DFT results

Task: estimate the HSE result for the F_{O}-W_{Hf} complex in ordered Hf0.5Zr0.5O2 [Pc, No. 7] (polar orthorhombic phase, Hf and Zr in alternate (001) planes, charge +1, spin 1, on the O site with 2 Hf and 1 Zr at a mean 2.11 Å, about C1 symmetry, nucleus: Zr with 7 O at 2.03 to 2.29 Å, 3.38 Å from the atom with the most spin) (remark: hardly checked against measurements for such a metal; the isotropic part is numerically unsure by about 3 MHz; the isotropic part lacks core polarization).
Answer: ⁹¹Zr hyperfine interaction tensor eigenvalue closest to zero -6.93 MHz, zirconium-91 principal hyperfine coupling (intermediate in magnitude) -7.59 MHz and A(⁹¹Zr) principal value (largest in magnitude) -8.53 MHz